DFT results

Crystal, Symmetry, Functional, Remark, Result, experiment
Ag2BeSiO4, I-42d, r²SCAN, -, V/N 11.8 Å3/atom, -
RuIr2Zn9, P63/mmc, r²SCAN, -, bulk elastic modulus 158 GPa, -
Dy3YSe6, R3, HSE06, 4f levels left out, theoretical minimum direct band gap 3.10 eV; theoretical band gap in the presence of spin-orbit coupling 2.70 eV, -
Mo2N3, P6322, r²SCAN, -, crystal density 7.08 g/cc; E_coh 5.57 eV per atom; DOS at the Fermi level 0.12 per eV per atom, -
(01-12)-oriented MgWN2 surface, R3m, r2SCAN+rVV10, may be polar, surface energy σ 3.30 J m⁻², -
Mn3Fe7B10, Pccn, r²SCAN, -, magnetic moment 1.00 μB/atom, -
CsTi3O6, Cmcm, r²SCAN, -, crystal density 3.75 g/cc; signed distance to the hull of all other phases (positive above) 34 meV per atom; E_coh 6.27 eV per atom, -
Sb4B3N3, P321, r²SCAN, -, crystal density 4.41 g/cc; signed distance to the hull of all other phases (positive above) 26 meV per atom; E_coh 5.10 eV per atom, -
(100)-oriented Ba4V2O8Te surface, Cc, r²SCAN, may be polar, surface energy σ 0.49 J m⁻², -
(0001)-oriented NaGe10MoTe8Se4 surface, P3m1, r²SCAN, -, surface energy σ 0.19 J m⁻², -
CaTeO4, Pbcn, DD-RSH-CAM with spin-orbit coupling, -, theoretical bandgap 6.41 eV, -
Li2MnN, P6/mmm, HSE06, -, theoretical bandgap 0.00 eV, -
K2MgSnSe2S2, P-421m, PBEsol, -, V/N 25.8 Å3/atom, -
NaGaS2, P3m1, r²SCAN, -, enthalpy of formation -0.91 eV per atom, -
GaCH3Te, P312, r2SCAN+rVV10, -, magnetic moment 0.00 μB/atom, -
Ca2PbSnSe4, Imm2, "the study of doping limits (r2SCAN+rVV10, against HSE06's band edges)", -, VBM-referenced Fermi energy at the hole-doping limit -0.89 eV; n-type doping limit below the CBM 0.50 eV, -
Li8MgNi, P4/nmm, r²SCAN, -, crystal density 1.20 g/cc; signed distance to the hull of all other phases (positive above) 37 meV per atom; E_coh 1.89 eV per atom; DOS at the Fermi level 0.45 per eV per atom, -
(10-10)-oriented MnGe surface, P63/mmc, r²SCAN, -, work function 4.71 eV, -
GeS2, Ibam, r2SCAN+rVV10, -, crystal density 2.94 g/cc; signed distance to the hull of all other phases (positive above) 39 meV per atom; E_coh 3.77 eV per atom, "GeS2 (phase not stated): density 2.94 g/cm³ (287 K), cohesive energy 3.63 eV per atom (heats of formation)"
YTa(BF4)2F6, P422, r²SCAN, -, crystal density 3.02 g/cc; signed distance to the hull of all other phases (positive above) 56 meV per atom; E_coh 5.50 eV per atom, -
Ca2Sc2O5, Pnma, HSE06, -, V/N 13.6 Å3/atom, -
ordered Hg0.5Zn0.5Se, Pna21, r2SCAN+rVV10, -, G 20 GPa; Young modulus 53 GPa, -
ZnGa2SiAs4, I-42m, r2SCAN+rVV10, -, ε_static (point-charge screening) 13.0, -
Ca3(PO4)2, P-1, DD-r2SCANH, -, theoretical bandgap 9.20 eV, -